DFT results

HSE06 on r2SCAN geometries run on amorphous InGaZnO4 (cooled at 270 K/ps), In atom (bonded to 5 O; 3.11 Å from the defect) at an O vacancy holding one H (charge +1; as H on metal; the missing O was bonded to 2 In and 1 Ga; nearest metals Ga at 1.9 Å, In at 2.3 Å, In at 2.6 Å, Zn at 2.8 Å and In at 3.1 Å) (remark: such values missed their lab check, which had only other elements; a learned potential made the glass; the sign means little, as η is near 1) finished: C_Q (e²qQ/h) of ¹¹⁵In = 439 MHz
r2SCAN+rVV10//rev-vdW-DF2 run on ring scission on Mo(321) (*cyclo[SiSiSi] → *SiSiSi) (remark: not checked against measurements; an adsorbate's atoms are at most weakly bonded to each other) finished: ΔE_rxn (species adsorbed separately) = -1.67 eV
optB88-vdW//r2SCAN+rVV10 run on clean copper (111) surface, reaction HfCp2Cl2 → Hf(C5H5)Cl2* + C5H5* (HfCp2Cl2 = dichlorobis(cyclopentadienyl)hafnium), A = 0.88 nm² per cell (remark: not checked against measurements) finished: reaction energy from the separated reactants to the adsorbed products = -0.70 eV
rev-vdW-DF2//r2SCAN+rVV10 run on clean ruthenium (0001) surface, reaction C4H7O2* → C4H7O* + O* at a full inhibitor layer of butanoic acid (bound by nPrCOOH → C4H7O2* + ½ H2; 6.3 per nm²), A = 1.57 nm² per cell (remark: r2SCAN+rVV10 missed its lab check on layers' densities and losses; the products may lie far above their lowest places) finished: reaction energy with products adsorbed = 0.97 eV
r2SCAN+rVV10 run on wurtzite AlN with B on 6.25% of the cation sites, stress-free, one quasi-random Al45B3N48 cell finished: ε_⊥^S (static, E ⊥ c) = 8.08, static dielectric tensor component ε_33 at fixed strain = 9.44
B2GP-PLYP-D3(BJ)//ωB97X-D3(BJ) run on dissociative ionization of gaseous CHClBrI into CHClBr + I⁺ + 2 e⁻ by electron impact (remark: this method's mean absolute error is over its lab check's limit) finished: thermochemical threshold at 0 K = 12.15 eV
HSE06 on r2SCAN+rVV10 geometries run on 0°-aligned HfS₂-on-GaS heterobilayer with AbbA-BcA stacking order, stacking written from the bottom layer up, anion sites capitalized, lattice mismatch fully accommodated by strain (remark: not checked against measurements) finished: valence-band maximum (VBM) energy referenced to the upper vacuum level, at a fraction 0.20 of the path from Γ to K = -6.655 eV, VBM weight on layer 1 from the bottom = 88 %, VBM weight on layer 2 from the bottom = 12 %, CBM energy at the M point referenced to the top-surface vacuum level = -4.982 eV, proportion of the conduction-band-edge state localised in layer 1 from the bottom = 0.00 %, proportion of the conduction-band-edge state localised in layer 2 from the bottom = 100 %
HSE06 on r2SCAN geometries run on non-crystalline In–Ga–Zn oxide with [In]:[Ga]:[Zn] = 1:3:2, O atom (neighbours Ga at 1.88 Å (which has 3 O), Ga at 1.96 Å (4 O), In at 2.24 Å (6 O), In at 2.43 Å (6 O); 2.19 Å from the defect) at an O vacancy holding one H (charge +1; as H on metal; the missing O was bonded to 2 Ga and 1 Zn; nearest metals Ga at 1.7 Å, Zn at 1.9 Å, Ga at 2.1 Å, Ga at 2.9 Å and In at 3.5 Å) (remark: such values missed their lab check; a learned potential made the glass) finished: electric quadrupole coupling constant C_Q of the O-17 nucleus = 2.20 MHz, quadrupole asymmetry parameter η = 0.22
DFT (r2SCAN) run on WSi2 (I4/mmm), free-standing 1.26 nm diameter [110] nanowire, 42 atoms per repeat, as W14Si28 (remark: this method missed its lab check on elements' work functions; magnetic here, unlike the bulk, perhaps spuriously) finished: work function Φ = 4.43 eV
r2SCAN on HSE06 geometries run on monoclinic HfO2 (P21/c), Cu on Hf's site, charge -2, spin 1/2, about C1 symmetry, nucleus: O with 1 Cu at 1.96 Å and 3 Hf at 2.12 to 2.23 Å, 1.96 Å from the atom with the most spin (remark: in a test radical the isotropic part was over 25% off the all-electron value) finished: ¹⁷O hyperfine coupling (A_xx + A_yy + A_zz)/3 = -35.9 MHz, ¹⁷O dipolar hyperfine coupling T (A∥ = a_iso + 2T) = -10.3 MHz
hybrid DFT (HSE06) run on SiO₂/Si(110), Si atom (bonded to 4 O at 1.59 to 1.62 Å; 3.4 Å from the defect's centre; 2.4 Å into the amorphous SiO2 from the interface) at interstitial H (charge -1; 0.1 Å into the Si from the interface) in a stack (remark: one small model of the interface) finished: ground-state intrinsic atomic orbital (IAO) charge on the silicon atom = 1.82 e
DFT (r2SCAN) run on β-Ga₂O₃ (C2/m), N_O center, charge state -1, at the O site coordinated by 4 Ga at 1.87–2.07 Å finished: Bader charge of one Ga atom 1.8 Å from the defect center = 1.82 e, Bader charge of one Ga atom 1.9 Å from the defect center = 1.93 e, 2-atom average of the Ga net atomic charge (Bader) at 2.0 Å from the defect center = 1.94 e, Bader charge of one O atom 2.6 Å from the defect center = -1.31 e, 2-atom average of the O net atomic charge (Bader) at 2.7 Å from the defect center = -1.31 e, 4-atom average of the O net atomic charge (Bader) at 2.9 Å from the defect center = -1.30 e